Calculated properties

zinc-blende gallium arsenide, substitutional O on the As site (OAs), charge +1; r2SCAN meta-GGA; O-Ga bond length (3 nearest Ga atoms) 2.02 Å; O–Ga bond-stretching stiffness for each of the 3 Ga atoms closest to O 3.5 eV/Å²; O–Ga distance (4th nearest Ga atom) 3.40 Å; O–Ga stretching force constant for the 4th nearest Ga atom -0.7 eV/Å²
Ti(HI)NI3 adsorbed on TiN(100) exposing both N and Ti atoms; rev-vdW-DF2; Ti–N bond distance in the adsorbate 1.75 Å
c-indium oxide, substitutional Li on the In site (LiIn), C2-symmetric In site, charge -2, no free-carrier scattering; PBEsol (partly with r2SCAN force constants) + T-matrix and Boltzmann transport (remark: the same calculation in r2SCAN missed its lab check on dopants that give free carriers; the defect's scattering is probably a little low; the change in the bonds probably reaches beyond the atoms calculated; rough, as an atom is too loosely held to be harmonic); lattice thermal conductivity κL (300 K, 1e17 defects/cm³) 12.8 W m⁻¹ K⁻¹; 300 K lattice thermal conductivity at a defect density of 1E18 cm-3 12.8 W m⁻¹ K⁻¹; κ_lat(300 K) at a defect concentration of 1×10¹⁹ cm⁻³ 12.5 W m⁻¹ K⁻¹; lattice contribution to the thermal conductivity at room temperature with 1 × 10²⁰ defects per cm³ 10.7 W m⁻¹ K⁻¹; lattice thermal conductivity at room temperature for a defect concentration of 1 × 10²¹ cm⁻³ 6.17 W m⁻¹ K⁻¹
aqueous reaction HF + [Si(OH)3(OAl(OH)3)]⁻ → SiF(OH)3 + [Al(OH)4]⁻, undissociated molecules at 1 mol/L in pure water, no explicit solvent; ωB97M-V/C-PCM//B3LYP-D4 (remark: checked against only a few measurements; continuum solvation is poor at so high a charge); ΔrG(25 °C) -0.2 kJ/mol